{"compound": "WSSe homobilayer with atomic sequence S-W-Se-Se-W-S from the bottom, on the sliding pathway from AbA BcB to AbA CaC", "system": "under +2% biaxial strain, stacking listed bottom to top, anions in uppercase", "method": "r²SCAN+rVV10", "remark": "not checked against measurements", "interlayer sliding barrier per unit area [meV/Å^2]": 1.472, "maximum interlayer shear stress [MPa]": 390, "single-layer 2D elastic constant C11 [N/m]": 125.6, "single-layer 2D elastic constant C12 [N/m]": 26.7}